Computed values

C4NNb5 (I4/m) by r²SCAN → bulk modulus 306 GPa
Ge2MgY2 (Cmmm) by r²SCAN → bulk modulus 66 GPa
Al2NiSc (Cmcm) by r²SCAN → bulk modulus 114 GPa
α-O5V2 (Pmmn) by r²SCAN+rVV10 → bulk modulus 79 GPa; vs experiment: bulk modulus 50 GPa